First-principles data

Crystal  Symmetry  Case  Method  Volume [Å³ per atom]
tetragonal W6RhPt  P4/mmm  -2% (001) biaxial strain  PBEsol  15.1
trigonal TaWCo  P3m1  -  PET-OMat-S (machine-learned potential)  15.2
tetragonal Mg4Bi2Se  P4/mmm  -  PET-OMat-S (machine-learned potential)  29.1
trigonal In3PSb2  P3m1  -  PET-OMat-S (machine-learned potential)  33.1
tetragonal SrCo2ZrO6  P4/mmm  at 12 GPa  MACE-MPA-0 (machine-learned potential)  10.2
monoclinic HfVS4  C2/m  ISPIN = 1  PBE+D3(BJ)  18.7
trigonal B2NP  P3m1  -  rev-vdW-DF2  8.8
tetragonal RbLaIrO4  I4mm  -  PBE  14.5